Calculations on gaseous RhCp(chd) (name: (1,3-cyclohexadiene)(cyclopentadienyl)rhodium) with G0W0@ωB97X-D3(BJ)//ωB97X-D3(BJ) (remark: not checked against measurements) yield an EB of occupied level 7 (numbered from the HOMO, degenerate levels grouped) of 11.8 eV, an EB of occupied level 8 (numbered from the HOMO, degenerate levels grouped) of 12.5 eV, an EB of occupied level 9 (numbered from the HOMO, degenerate levels grouped) of 13.0 eV, an EB of occupied level 10 (numbered from the HOMO, degenerate levels grouped) of 13.3 eV, an EB of occupied level 11 (numbered from the HOMO, degenerate levels grouped) of 13.5 eV and an EB of occupied level 12 (numbered from the HOMO, degenerate levels grouped) of 13.8 eV.

With rev-vdW-DF2, we obtain for CH3CH2OH(a) → CH3CH2O(a) + H(a) on the Mo(110) surface with a preadsorbed oxygen density of 10.7 atoms/nm² (1.12 nm² of surface per periodic cell) (remark: this method missed its lab check on clean surfaces' barriers; the layer rearranges into a lower form than its reference; the layer has a lower arrangement that the search missed) an ETS − E(separately adsorbed products) of 1.87 eV.

Calculations on one impact of a neutral 25 eV Ne atom on dimerized Si(100) (2×1) with a single H chemisorbed on every dimer atom (perpendicular incidence, path 1.92 Å from one Si lying 1.2 Å below the top and 0.14 Å from a second Si lying 2.5 Å below the top, slab temperature 0 K, depths referenced to the highest host atom, positive downward) with r2SCAN molecular dynamics (remark: one trajectory, not a mean) yield a r(projectile–nearest atom) at t = 27.1 fs of 1.22 angstrom, a r(projectile–nearest atom) at t = 35.1 fs of 1.87 angstrom, a r(projectile–nearest atom) at t = 69.8 fs of 2.83 angstrom, a r(projectile–nearest atom) at t = 105 fs of 2.49 angstrom, a r(projectile–nearest atom) at t = 140.2 fs of 2.59 angstrom and a r(projectile–nearest atom) at t = 175.4 fs of 3.14 angstrom.

With r2SCAN+rVV10 on rev-vdW-DF2 geometries, we obtain for an ordered monolayer of the carboxylic acid C9H18O2 (R-COOH → RCOO* + H*, R = octyl, H* on a surface anion) on wurtzite ZnO, clean (10-10) surface (1-molecule cell, 2.98 molecules/nm²) (remark: not checked against measurements) a per-molecule reaction energy ΔEr (from the uncoated surface and gaseous reactant, ΔEr < 0 favorable) of -3.10 eV.

Calculations on a short-circuited capacitor of monoclinic P21/c Hf0.5Zr0.5O2 (001) between O-terminated RuO2(100) electrodes (8 cation planes thick, ordered alloy, clamped to the polar phase's lattice, twofold axis a along the polar phase's long axis, rutile RuO2 strained to fit the film, abrupt single-domain model) with r2SCAN+rVV10 (remark: the same calculation in HSE06 missed its lab check) yield a (φn,top + φn,bottom)/2 of 2.79 eV and a hole Schottky barrier φp (top and bottom interface average) of 1.56 eV.

With r2SCAN+rVV10, we obtain for the reaction O-H* + O-Ti(OiPr)3* → (O)2Ti(OiPr)2* + iPrOH (later ligand exchange; following O-H* + Ti(OiPr)4 → O-Ti(OiPr)3* + iPrOH; the grafted Ti is bonded to one O and one OH of the surface) on hydroxylated anatase TiO2(001), with 4.7 terminal OH per nm² (1.28 nm² cell) (remark: this method missed its lab check on barriers; the path ends above the lowest product, and the step's own rise may be far lower) an overall reaction barrier, maximum energy rise from any state to a subsequent state, including product desorption of 1.53 eV.

With HSE06 hybrid DFT, we obtain for a Cu_Zr center in baddeleyite (zirconium dioxide) (net spin moment: 1 μB for charge -2, 0 μB for charge -3) (remark: the host also self-traps holes; such values missed their lab check) a spectral width of the emission at T = 0 K (h⁺ capture, initial q = -3) of 0.53 eV.

Calculations on the reaction TiCpCl3* → TiCpCl2* + Cl* on Si-terminated C54-TiSi2(111) precovered with 7.3 CH3 per nm² (1.36 nm² of surface per periodic cell) with optB88-vdW//rev-vdW-DF2 (remark: the same calculation in rev-vdW-DF2 missed its lab check on clean surfaces' barriers; the surface itself rearranges; the layer rearranges into a lower form than its reference; the barrier may be too high, as the path starts above the reactants' lowest state; counts from the reactant's rearranged layer; the top may be too high, as its layer is in a higher form than the reactant's; may include a further rebuilding of the surface) yield an activation energy from the adsorbed reactant of 1.21 eV.

With HISS, we obtain for interstitial H in amorphous In-Sn-O with an In/Sn atomic ratio of 1/1 (per-site values, averaged) (remark: a learned potential made the glass; leaves out levels buried in the valence band, so may be too shallow) an ε_occ(H) − E_CBM, q = -1 of -2.51 eV.

With RPBE on rescaled r2SCAN geometries, we obtain for (111) cleavage with Cd replacing Ir atoms at the fracture plane in iridium [Fm-3m] (Cd coverage 3.91 atoms nm⁻² or 1 per 4 primitive 1×1 cells, no net cell charge, cleavage through a 2.22 Å interlayer gap) (remark: not checked against measurements) a change in the work of rigid separation from the pure host value, per cadmium atom of -0.78 eV, an ideal cleavage strength (rigid separation, estimated at the opening where the r2SCAN stress peaks) of 32.2 GPa and a relative shift of the maximum traction from the pure-crystal value, estimated at the opening of maximum traction in r2SCAN of -13.8 %.

With RPBE//rev-vdW-DF2, we obtain for the reaction SiH3Cl* → SiH2Cl* + H* on Ru/Si-terminated CsCl-type RuSi(110) precovered with 13.4 O per nm² (0.97 nm² of surface per periodic cell) (remark: the layer has a lower arrangement that the search missed; the surface itself rearranges; counts from the reactant's rearranged layer; may include a further rebuilding of the surface; it binds differently on the clean surface) a coverage-induced shift of the transition-state energy from its clean-surface value, both relative to the gas phase of 2.92 eV.

With optB88-vdW//rev-vdW-DF2, we obtain for the reaction AlH3(N(CH3)3)* → AlH3* + N(CH3)3* on Al/Ni-terminated NiAl(110) precovered with 3.0 (EtCp) per nm² (1.64 nm² of surface per periodic cell) (remark: the same calculation in rev-vdW-DF2 missed its lab check on clean surfaces' barriers; the layer rearranges into a higher form than its reference, and a lower one may exist; only an estimate, as no saddle converged) an activation energy from the adsorbed reactant of 0.74 eV.

With r2SCAN meta-GGA, we obtain for an extra S atom in amorphous TaN (in one cell, at the most stable site, with nearby atoms Ta 2.49, Ta 2.56, Ta 2.56, Ta 2.57, Ta 2.58, N 2.84, N 2.86, Ta 3.13 Å away, without zero-point energy) (remark: not checked against measurements; a cell of the glass isn't fully settled; a most stable site has a host atom moved to another place, and a lower one may have been missed; a learned potential made the glass) an absorption energy per atom at the most stable site relative to triplet-state S2 gas of -1.56 eV.

Calculations on the Ti_Hf–Al_Hf complex in HZO [Pc] (polar orthorhombic phase, Hf and Zr in alternate (001) planes, charge -2, spin 1/2, about C1 symmetry, nucleus: Zr with 7 O at 2.05 to 2.24 Å, 3.39 Å from the atom with the most spin) with PBEsol on HSE06 geometries (remark: not checked against measurements) yield a quadrupolar coupling constant of ⁹¹Zr of 15.7 MHz.

With r2SCAN meta-GGA, we obtain for the recoil ejection of AlCl from the surface of initially bare Al(100), then modified (added Cl: 12.6 per nm²) (kick along the outward normal to the group fragment of 1 Al and 1 Cl as a whole with ligands that it shared with its neighbours, which has 4 Al-Al and 1 Cl-Al bonds to the surface and whose Al lies 3.74 Å below the highest atom, 1.27 nm² cell at 0 K) an average Al–Al bond distance to the substrate before the kick of 2.62 angstrom, a pre-recoil Cl–Al bond distance between the kicked species and the surface of 2.27 angstrom, an Al–Cl distance inside the group before the recoil kick of 2.25 angstrom, a summed Bader atomic charges of the moiety before the momentum kick of -0.41 e, a q_Bader of the kicked Al (before the kick) of 0.42 e and a pre-recoil average Bader net charge of the aluminum atoms bonded to it of 0.65 e.

With r2SCAN with half a core hole, we obtain for an O atom (neighbours Zn at 1.92 Å (which has 4 O), In at 2.03 Å (5 O), In at 2.11 Å (6 O)) in amorphous InGaZnO_x (In/Ga/Zn molar ratio 3/1/2) (non-defective cell, melt-quench realization 6, spectrum broadened by 1 eV, photon energies calibrated using the experimental ZnO peak) (remark: not checked against measurements; a learned potential made the glass) an O K-edge absorption intensity at the top of peak 1 of 2 (as a cross section) of 0.83 Mb and an O K-edge absorption cross section at the 2nd of 2 peaks of 1.03 Mb.